When Ga3AlAs3Sb in R3m (+2.4% biaxial strain in the (0001) plane) is calculated with PET-OMat-S+D3(BJ) (machine-learned potential), the elastic strain energy is 11.60 meV per atom and the ⟨σ$_∥$⟩ (tension positive) is 3.037 GPa.
When Ti$_2$N$_2$S in Cmc2$_1$ (under uniaxial strain of +2% in the [001] direction, other dimensions fixed) is calculated with SevenNet-l3i5 (machine-learned potential), the elastic strain energy is 1.517 meV per atom and the uniaxial stress (tension positive) is 1.339 GPa.
When TiNi$_4$Al$_5$ in P4/mmm ((001) in-plane biaxial strain of +2%, no out-of-plane cell relaxation) is calculated with SevenNet-0 (machine-learned potential), the elastic strain energy is 10.66 meV per atom and the ⟨σ$_∥$⟩ (tension positive) is 6.262 GPa.
We ran PBEsol on W$_4$Ru$_2$CoCu in Amm2 (+1% axial strain in the [001] direction) (remark: doubtful) and found that its elastic strain energy is 1.246 meV per atom.
When GeC in P6$_3$/mmc (-3.6% axial strain in the [0001] direction) is calculated with GFN1-xTB (tight binding) (remark: doubtful: it relaxed to a cell whose proportions differ from the given one's by over 8%), the elastic strain energy is 0.907 meV per atom and the uniaxial stress (tension positive) is -0.450 GPa.
We ran PET-OMAD-S (machine-learned potential) on Ga8P4As3Sb in P3m1 (+2% uniaxial strain along [11-20], other dimensions held) and found that its elastic strain energy is 3.112 meV per atom and its uniaxial stress (tension positive) is 2.237 GPa.
When CoAg2Cu2 in I4/mmm (-1% biaxial strain in the (001) plane) is calculated with EAM (force field), the elastic strain energy is 0.658 meV per atom and the ⟨σ$_∥$⟩ (tension positive) is -0.777 GPa.
We ran PET-OMat-S (machine-learned potential) on HfTiGe2O8 in Imm2 (+0.75% biaxial strain in the (001) plane) and found that its elastic strain energy is 1.162 meV per atom and its ⟨σ$_∥$⟩ (tension positive) is 2.274 GPa.
We ran PET-OMAD-S (machine-learned potential) on Nb3HfO8 in Pmmm (+2% uniaxial strain along [100], other dimensions held) and found that its elastic strain energy is 5.097 meV per atom and its uniaxial stress (tension positive) is 6.767 GPa.
We ran PBEsol on Zr$_2$MoGe$_2$ in P4/mbm (under biaxial strain of +2% in the (100) plane) and found that its elastic strain energy is 9.370 meV per atom and its ⟨σ$_∥$⟩ (tension positive) is 4.408 GPa.
We ran SCAN on TaP in I4$_1$md ((100) in-plane biaxial strain of +3%, no out-of-plane cell relaxation) and found that its elastic strain energy is 38.96 meV per atom and its ⟨σ$_∥$⟩ (tension positive) is 12.87 GPa.
We ran PET-MAD-S 1.6 (machine-learned potential) on Mg$_3$Zn$_3$S$_4$Se$_2$ in P3m1 (under uniaxial strain of +2% in the [1$\bar{1}$00] direction, other dimensions fixed) and found that its elastic strain energy is 2.574 meV per atom and its uniaxial stress (tension positive) is 1.847 GPa.
When α2-Ti$_3$Al ([1$\bar{1}$00]–[0001] shear strain: +5.4%) is calculated with r²SCAN, the elastic strain energy is 10.25 meV per atom and the τ is 3.663 GPa.
We ran PET-OMat-S (machine-learned potential) on In$_2$NSb in R3m ([0001]–[11$\bar{2}$0] shear strain: +4.5%) and found that its elastic strain energy is 1.625 meV per atom and its τ is 0.484 GPa.
When HfSn$_2$ in Cmcm ([001]–[010] shear strain: +3%) is calculated with MACE-MPA-0 (machine-learned potential), the elastic strain energy is 3.553 meV per atom and the τ is 1.673 GPa.
We ran PET-OMat-S (machine-learned potential) on HfCuIn in P-62m (+1% biaxial strain in the (0001) plane) and found that its elastic strain energy is 1.911 meV per atom and its ⟨σ$_∥$⟩ (tension positive) is 1.455 GPa.
When alpha-Bi2O3 in P21/c (+4.5% biaxial strain in the (001) plane) is calculated with PBEsol, the elastic strain energy is 20.93 meV per atom and the ⟨σ$_∥$⟩ (tension positive) is 4.024 GPa.
We ran Tersoff (force field) on ordered Si$_{0.375}$Ge$_{0.625}$ in R3m (under biaxial strain of +1.5% in the (0001) plane) and found that its elastic strain energy is 5.794 meV per atom and its ⟨σ$_∥$⟩ (tension positive) is 2.802 GPa.
When CuBi$_2$S$_3$F in P2$_1$/m (+1% axial strain in the [010] direction) is calculated with PBEsol (remark: doubtful: a reported test of magnetic order or of stability may not show what is said of it), the elastic strain energy is -0.636 meV per atom.
We ran PET-OMAD-S (machine-learned potential) on Zr$_3$In$_2$S$_6$ in C2/m (under biaxial strain of -2.25% in the (010) plane) and found that its elastic strain energy is 6.920 meV per atom and its ⟨σ$_∥$⟩ (tension positive) is -2.265 GPa.
We ran PET-OMAD-S (machine-learned potential) on HfRuRhIn in P$\bar{4}$3m (under biaxial strain of -1.5% in the (111) plane) and found that its elastic strain energy is 8.284 meV per atom and its ⟨σ$_∥$⟩ (tension positive) is -5.555 GPa.
When Mo$_{10}$B$_4$AsP in I422 (-1% axial strain in the [100] direction) is calculated with PET-OMAD-S (machine-learned potential), the elastic strain energy is 1.164 meV per atom and the uniaxial stress (tension positive) is -3.010 GPa.
When Zr$_4$Pd$_4$In$_2$BiSb in I$\bar{4}$ (under biaxial strain of +1% in the (001) plane) is calculated with r²SCAN, the elastic strain energy is 2.489 meV per atom and the ⟨σ$_∥$⟩ (tension positive) is 1.826 GPa.
When Mn$_5$Fe in Cm (under biaxial strain of +1.6% in the (100) plane) is calculated with r²SCAN, the elastic strain energy is 8.617 meV per atom.